Computed values

With HSE06, we obtain for CrRu2Zn (Fm-3m) (P = 10 GPa) a volume of 12.4 Å³ per atom.
With HSE06, we obtain for AlHf2Ti (P4/mmm) (lattice fixed to that of HgHf2Ti) a calculated band gap of 0.00 eV.
Calculations on HfPtCuZn (F-43m) with PET-OMAD-S (machine-learned potential) yield a lowest optical phonon at the zone centre (negative if imaginary) of 96.30 cm⁻¹.
Calculations on InGa5BSb7 (R3m) with PBEsol yield an elastic constant C44 of 27.15 GPa, a Poisson's ratio (Hill average) of 0.267, a Vickers hardness (empirical estimate) of 4.422 GPa, a longitudinal speed of sound in a polycrystal of 4.033 km/s, a transverse speed of sound in a polycrystal of 2.274 km/s and an elastic Debye temperature of 248.7 K.
With r²SCAN, we obtain for In5N2PAs2 (Cm) a volume of 21.9 Å³ per atom.
With HISS, we obtain for Co2Ga3 (P-3m1) an elastic constant C33 of 362.4 GPa, an elastic constant C44 of 56.54 GPa, a Poisson's ratio (Hill average) of 0.315, a longitudinal speed of sound in a polycrystal of 5.689 km/s, a transverse speed of sound in a polycrystal of 2.959 km/s and an elastic Debye temperature of 419.2 K.
With LDA, we obtain for In4BiSb3 (I4mm) a density of states within about 0.4 eV of the Fermi level of 0.346 states/eV per atom and an energy of mixing from InBi and InSb in the P4/nmm structure of 2.405 meV/atom.
Calculations on Ra2SrWO6 (C2/m) with PBEsol yield a shear modulus (Hill average) of 24.40 GPa, a Young's modulus (Hill average) of 68.26 GPa, a Poisson's ratio (Hill average) of 0.399, a longitudinal speed of sound in a polycrystal of 4.133 km/s and a transverse speed of sound in a polycrystal of 1.696 km/s.
Calculations on ZnAu2Al (P4/mmm) with HSE06 yield a density of states within about 0.2 eV of the Fermi level of 0.195 states/eV per atom and a mean Fermi velocity of 13.14 10⁵ m/s.
Calculations on TiMnIrSn (F-43m) with mBEEF yield a mean electron mass of 2.85 electron masses.
Calculations on K2NaLiSSe (Pmm2) ((100) biaxial strain, ε = -0.5%) with r2SCAN+D3(BJ) yield a calculated band gap of 3.24 eV.
Calculations on AgAuS2 (C2/m) (+2% [100] uniaxial strain, lateral dimensions fixed) with r²SCAN yield a density of states within about 0.2 eV of the Fermi level of 0.088 states/eV per atom.
With MGGAC, we obtain for 6H-silicon carbide (P6_3mc) ((0001) biaxial strain, ε = +0.8%) a calculated band gap of 2.76 eV. In experiments on unstrained SiC (6H, P63mc), the band gap is 3.0 eV (300 K).
With rVV10, we obtain for ordered HfS1.25Te0.75 (P3m1) an energy of formation of -1.31 eV per atom.
With DSH, we obtain for Cs2PdC2 (P-3m1) a calculated band gap of 3.26 eV.
With r²SCAN, we obtain for PdZn2 (Fm-3m) an energy of formation of -0.24 eV per atom.